Simulation summary

PW91 predicts that AlAs6Ga5 (No. 156) has a mean electron effective mass of 0.04 m_e. PBE+U predicts that Ca2Fe9Mg2O17 (No. 1) has a largest spin moment on one atom of 4.280 μB. HSE06 predicts that a sheet of SSn has a calculated band gap of 1.50 eV. PBE predicts that ordered Ge0.2Si0.8 (No. 12) (+1% axial strain in the [010] direction) has a hole mass (harmonic mean over directions) of 0.195 m_e, an energy relative to the unstrained cell of 0.956 meV/atom and a uniaxial stress, positive in tension of 1.484 GPa. PET-OMAD-S (machine-learned potential) predicts that BGaP2 (No. 160) ((0001) plane strained biaxially by +1%) (remark: without LO-TO splitting) has a highest zone-center phonon frequency of 708 cm-1. LDA (VWN) gives Ru a density of states within about 0.2 eV of the Fermi level of 0.792 states/eV per atom. r²SCAN gives AlGa2O6Sc (No. 8) a mean electron effective mass of 0.37 m_e. PBE+D3(BJ) predicts that ordered Mg0.5Zn0.5Cl2 (No. 12) ((100) plane strained biaxially by -1.6%) has an energy relative to the unstrained cell of 3.305 meV/atom and a mean in-plane stress, positive in tension of -1.557 GPa.